Calculated properties

Calculations on Y2Ru3Al (P63/mmc) with r2SCAN meta-GGA yield an Y-4d N(EF) per eV per Y atom of 0.49, a Ru-4d N(EF) per eV per Ru atom of 0.64 and an Al-3p N(EF) per eV per Al atom of 0.30.

Calculations on the magnesium gallium tantalum nitride Mg2GaTaN4 (Pmn2_1, No. 31) with r2SCAN meta-GGA yield a B0 of 149 GPa.

Calculations on In2GaSn (P4/mmm) with r2SCAN meta-GGA yield a Vzz at the In nucleus of 6.13 ×10²¹ V/m², a ηQ(In) of 0.12, an In quadrupolar coupling constant CQ (absolute value) of 114 MHz, a highest nuclear quadrupole resonance frequency of indium of 19.1 MHz, a Vzz at the Ga nucleus of 4.01 ×10²¹ V/m² and a ηQ(Ga) of 0.00.

With HSE06 hybrid DFT, we obtain for the magnesium cadmium telluride MgCd7Te8 (F-43m, No. 216) a calculated energy band gap of 1.76 eV.

With r2SCAN+rVV10 shifted to the HSE06 gap, we obtain for P2N7H12Cl (P-1) a lowest photon energy with direct absorption coefficient α_dir ≥ 1 μm⁻¹ of 7.07 eV, a calculated blueshift of the absorption onset from the bandgap of 0.71 eV, a lowest photon energy with direct absorption coefficient α_dir ≥ 10 μm⁻¹ of 7.76 eV, an α_dir(589 nm) of 0.00 per μm and a theoretical maximum power conversion efficiency of a 0.5 μm thick solar cell from direct absorption of 0.0 %.

With r2SCAN meta-GGA, we obtain for the platinum boride Pt5B2 (C2/c, No. 15) a Pt–B nearest-neighbor distance of 2.10 angstrom.

With r2SCAN meta-GGA, we obtain for the yttrium silver copper oxide Y2AgCuO4 (P-6m2, No. 187) an in-plane (ab) hole effective mass of 2.3 mₑ.

With r2SCAN meta-GGA, we obtain for La2MgIn intermetallic (Pmmm, No. 47) an interband contribution to ε2 at 0.5 eV of 72, an interband contribution to ε2 at 0.75 eV of 45, an interband contribution to ε2 at 1 eV of 34, an interband contribution to ε2 at 1.25 eV of 31, an interband contribution to ε2 at 1.5 eV of 22 and an interband contribution to ε2 at 2 eV of 23.